- ZnO(0001) (wurtzite, hydroxylated, 5.6 bridging OH/nm²), surface Zn atom (bonded to 4 O; 1.3 Å below the adsorbate-free surface's top heavy atom; one of 4 alike) beside intact adsorbed C2H4, surface coverage 0.92 nm⁻²: r²SCAN on r²SCAN+rVV10 geometries (remark: the slab has an unscreened polarization field; a bond of the surface opens) Bader atomic charge q(Zn) in the electronic ground state 1.29 e, Bader atomic charge q(Zn) in the core-hole final state, hole charge counted 1.87 e, full span of initial-state Zn 2p3/2 XPS shifts within the set of like atoms (highest − lowest) 0.27 eV
- Si (No. 227), interstitial silver atom at the Frank partial dislocation bounding an extrinsic stacking fault, Burgers vector 1/3⟨111⟩, line along ⟨110⟩, fault plane (111), core structure: 5/7 ring, with every atom fourfold, one defect per 15.4 Å of line: dielectric-dependent r²SCAN hybrid on r²SCAN geometries (remark: the same calculation in r2SCAN missed its lab check) binding energy to the dislocation in charge state +1 (positive = attractive) 1.01 eV
- amorphous InGaZnO4 of low density (5.53 g/cm³), H on metal at an O vacancy holding one H (charge -1; with two electrons trapped on metals): r2SCAN meta-GGA (remark: such values missed their lab check, which had only other elements; a learned potential made the glass; some sites may ionize in a larger cell; some sites aren't minima in HSE06; some sites include a lasting rearrangement of the glass; most sites are probably less stable than at charge +1) mean magnitude of the nuclear quadrupole coupling constant C_Q of ²H over the 4 sites bonded to 1 In and 1 Zn 0.055 MHz, ²H quadrupole coupling constant magnitude C_Q averaged over the 3 sites where the ²H bonds to 2 Zn 0.057 MHz
- α-cristobalite SiO2(101) with 4.9 single silanols per nm², band of the Si-O stretch of O bonded to Hf and Si (mixed with the Hf-O stretch of O bonded to Hf and Si; one mode per cell) at the reacting site after the step O-HfCl3* + H2Se → O-HfCl2(SeH)* + HCl (earlier: HfCl4 binds at O-H and loses Cl as HCl), 1.6 nm² cell: rev-vdW-DF2 (remark: not checked against measurements; the product may have lower forms) IR intensity per cell with the field normal to the surface 260 km/mol
- clean GaN(10-10) surface, ordered monolayer of the thiol C12H10S (R-SH → RS* + H*, R = biphenyl-4-yl, H* on a surface anion), Γ = 3.04 molecules nm⁻², 1/cell: rev-vdW-DF2 (remark: not checked against measurements) average reaction energy per adsorbate (uncoated surface and gas as reference, negative = favourable) -3.39 eV, SAM formation energy per area vs the unfunctionalized surface and gas-phase precursor (favorable when negative) -10.3 eV/nm²
- non-crystalline Si4O5N2, reaction Si-O + HCl → Si-Cl + H-O of one molecule with one Si-O bond, after reaction at a typical Si–O bond with length 1.62 Å and Si–O–Si angle 124°, attacked Si initially having 3 O and 1 N neighbors, leaving O having 2 Si: r²SCAN+rVV10 (remark: a learned potential made the glass; the attacked bond doesn't fully break) Si(attacked)–O(leaving) distance 1.88 Å, distance between the attacked Si and the Cl of the molecule 2.19 Å, Cl(molecule)–H(transferred) distance 3.46 Å, distance between the leaving O and the transferred H 0.98 Å
- near-interface N dangling bond back-bonded to two Si for Si3N4 on polar GaN faces, 3.3 Å into the amorphous Si3N4 from interface 1, the Ga face, (0001), of GaN against Si3N4, total charge 0, reaction: N• + H2 → N-H + H: RPBE + transition-state theory with a kT/h prefactor (remark: one path at one site in one model; not checked against measurements) log10 k_−1 (k_−1 in s⁻¹, reverse step, ZPE-corrected) at 125 °C 7.9, log10 k_−1 (k_−1 in s⁻¹, reverse step, ZPE-corrected) at 400 °C 10.2
- IrAl3 (No. 194), structure type Na3As, shear plane (0001), shear direction [-12-10], other σ_ij = 0: r2SCAN meta-GGA (remark: past the first instability in r2SCAN) strain normal to the shear plane at 21% shear strain 0.2 %, strain normal to the shear plane at 24.5% shear strain 0.6 %, strain normal to the shear plane at 28% shear strain 0.8 %, strain normal to the shear plane at 31.5% shear strain 1.0 %, strain normal to the shear plane at 35% shear strain 1.0 %
- oxalic-acid wet-etch step cleaving the Zr-O bond of Zr(OH)3-OZr(OH)3, a cluster representing ZrO2, in water, 3 additional explicit waters, etchant concentration 1 mol/L, via initial coordination of the entering group to the metal: r²SCAN-D4/SMD//B3LYP-D4 (remark: this method missed its lab check; includes the metal's uptake of water; the metal may hold too few waters; forms with a further bridge, which can be much lower, were left out) Gibbs energy change ΔG for forming the prereaction complex from the separated reactants at 25 °C -87.4 kJ mol⁻¹, relative Gibbs energy of intermediate 1 (bond intact, new group other than H2O on the metal center, 25 °C, separated reactants = 0) -114.7 kJ mol⁻¹, G(TS2) − ΣG(isolated reactants) for the Zr–O bond-forming step at 25 °C -107.0 kJ mol⁻¹, ΔG of the second intermediate vs. separated reactants (bond intact, new ligand other than H2O on the metal, 25 °C) -146.2 kJ mol⁻¹, Gibbs free energy of TS3 (Zr-O bond cleavage) relative to the separated reactants at 25 °C -103.8 kJ mol⁻¹, Gibbs free energy of the product complex relative to the separated reactants at 25 °C -141.2 kJ mol⁻¹
- polar orthorhombic ZrO2 doped with 3.12% Mg (cation-site basis) with both compensating (1.56%) and uncompensated (1.56%) vacancies on the O sites, fully relaxed Zr31MgO62 supercell, one special quasi-random structure: HSE06 hybrid DFT (remark: not checked against measurements) calculated band gap E_g (counting any defect levels) 2.4 eV
- amorphous GaZnO_x (Ga/Zn = 5/1), O atom (bonded to 1 Ga and 2 Zn at 1.85 to 1.97 Å), undefected host, quenched structure no. 6: r2SCAN meta-GGA (remark: such values missed their lab check; a learned potential made the glass; the sign means little, as η is near 1) ¹⁷O quadrupole coupling constant (C_Q) 4.36 MHz, EFG asymmetry parameter η 0.99
- zinc-blende ZnTe, C replacing Zn, charge-neutral: PBEsol (partly with r²SCAN force constants) + T-matrix and Boltzmann transport (remark: the same calculation in r2SCAN missed its lab check; from a small supercell, whose images affect the defect strongly) defect concentration at which κ_latt(300 K) is 10% below its defect-free value 7.7e+18 per cm³, defect concentration at which κ_latt(300 K) is 50% below its defect-free value 1e+20 per cm³
- amorphous In-Ga oxide (In:Ga = 1:5), Ga atom (bonded to 4 O and 1 H; to 5 O without the defect; 1.93 Å from the defect) at interstitial H (charge -1; as H on metal; nearest metals Ga at 1.6 Å, Ga at 1.9 Å, Ga at 2.6 Å, Ga at 2.9 Å and Ga at 3.0 Å): LAK on r²SCAN geometries (remark: such values missed their lab check; a learned potential made the glass; usually not the lowest form at this charge) C_Q(⁷¹Ga) 20.3 MHz
- rutile (TiO2), Pt replacing Ti, charge +1, spin 1/2, about C1 symmetry, nucleus: O with 1 Pt at 1.97 Å and 2 Ti at 1.97 to 1.99 Å, 3.87 Å from the atom with the most spin: r²SCAN on HSE06 geometries (remark: in a test radical the isotropic part was over 25% off the all-electron value) ¹⁷O A_iso -11.6 MHz, ¹⁷O anisotropic HFCC A_aniso (A∥ = A_iso + 2A_aniso) -17.7 MHz
- Cl at an interstitial site in amorphous In-Ga-Zn oxide (In:Ga:Zn = 2:1:1 at. ratio), mean of the values at the individual sites: DD-PBE0 + transition-state theory with r²SCAN prefactors (remark: a learned potential made the glass; not checked against measurements; a lower hop is often missed; one hop doesn't show how mobile it is) log₁₀ of the minimum-barrier Cl site-to-site hop rate (per s), charge -1, at 100 °C -8.8, log₁₀ of the minimum-barrier Cl site-to-site hop rate (per s), charge -1, at 250 °C -2.4, log₁₀ of the minimum-barrier Cl site-to-site hop rate (per s), charge -1, at 400 °C 1.1
- gaseous PEt3, name: triethylphosphine: binary-encounter-Bethe (BEB) theory on G0W0 levels//ωB97X-D3(BJ) (remark: this method missed its lab check) maximum total electron ionization cross section σ_max 22.5 Å²
- amorphous In-Ga oxide (In:Ga = 3:1), O atom (bonded to 3 In and 1 Ga; 3.34 Å from the defect) at interstitial H (charge -1; as a hydroxyl; nearest metals In at 2.5 Å, In at 2.6 Å, In at 2.8 Å, In at 3.0 Å and In at 3.3 Å): r2SCAN meta-GGA (remark: not checked against measurements; a learned potential made the glass; it may ionize in a larger cell; metals trap two of the electrons, and in HSE06 such forms are almost never as stable as charge +1; without the cell's charged background, about 0.2 eV higher per unit of positive charge; with the core hole its sign may differ) initial-state O 1s core-level binding energy shift relative to the O average in the defect-free film 0.19 eV, change in the atom's initial-state O 1s binding energy on introducing the defect 0.11 eV
- amorphous La2O3, reaction La-O + NH3 → La-NH2 + H-O of one molecule with one La-O bond, at one 2.55 Å bond picked for a low transition state, with the attacked La bonded to 6 O, and the leaving O to 4 La at angles of 89°, 94° and 122° to the bond: r²SCAN on r²SCAN+rVV10 geometries (remark: barely checked against measurements; a learned potential made the glass; other bonds change too; probably about 0.2 eV too low, to judge by coupled cluster on molecules; the search is unsure in glasses with a metal; next to no barrier is left with zero-point energy; the attacked bond doesn't fully break) activation energy relative to the molecule's lowest-energy state next to the bond 0.09 eV
- hafnium substituting for indium near the interface of amorphous HfO2 on amorphous In3GaZn2O8, 4.6 Å into the amorphous In3GaZn2O8 from interface 1, at a site bonded to 6 O, Fermi level at the VBM of amorphous In3GaZn2O8, against hcp Hf and tetragonal In: HISS (remark: one site in one model; a hybrid's energy for a metal is a doubtful reference; not checked against measurements) formation energy for a defect charge of +1 -8.81 eV
- reaction Rh(MeCp)(chd)* → Rh(chd)* + (MeCp)* on Rh(211) precovered with 7.3 CO per nm², 1.78 nm² cell, chd: 1,3-cyclohexadiene: harmonic transition-state theory on rev-vdW-DF2 (remark: this method missed its lab check on clean surfaces' barriers; may be too fast, as any rise to the separated fragments isn't counted) lg(k_fwd/s⁻¹) at 200 °C 5.9, lg(k_fwd/s⁻¹) at 300 °C 7.0, lg(k_fwd/s⁻¹) at 400 °C 7.8, log10 of the reactive sticking probability at 300 °C, assuming no blocking by the layer 0.0
- gas-phase dissociative ionization e⁻ + AsMe2(NiPr2) → AsMe2 + NiPr2⁺ (rearranged) + 2 e⁻: ωB97M-V//ωB97X-D3(BJ) (remark: not checked against measurements) reaction threshold energy from thermochemistry at 0 K 6.95 eV
- amorphous InZnO_x (In/Zn = 1/2), Zn atom (neighbours O at 1.97, 2.00 and 2.04 Å; H at 1.67 Å; nearest metal Zn at 2.79 Å; 1.67 Å from the defect) at an O vacancy holding one H (charge +1; as H on metal; the missing O was bonded to 4 Zn; nearest metals Zn at 1.9 Å, Zn at 1.9 Å, Zn at 2.4 Å, Zn at 3.1 Å and Zn at 3.2 Å): LAK on r²SCAN geometries (remark: such values missed their lab check; a learned potential made the glass) electric quadrupole interaction constant C_Q(⁶⁷Zn) 15.3 MHz, EFG asymmetry parameter η 0.37
- bare Ir(111), band of the Mo-Cl stretch of Cl bonded to Mo (one mode per cell) at the reacting site after the step MoO2Cl2 → MoO2Cl* + Cl*, 1.0 nm² cell: DFT (PBEsol) (remark: the product may have lower forms) ⟨d⟩ of the stretching bonds 2.246 Å
- amorphous GaZnO_x (Ga/Zn = 2/1), Ga atom (neighbours O at 1.83, 1.88 and 1.90 Å; H at 1.56 Å; nearest metal Ga at 3.00 Å; 1.56 Å from the defect) at interstitial H (charge -1; as H on metal; nearest metals Ga at 1.6 Å, Ga at 2.7 Å, Zn at 3.0 Å, Zn at 3.0 Å and Ga at 3.1 Å): r2SCAN meta-GGA (remark: such values missed their lab check; a learned potential made the glass; usually not the lowest form at this charge; the sign means little, as η is near 1) C_Q(⁷¹Ga) -16.8 MHz, EFG asymmetry parameter η 0.97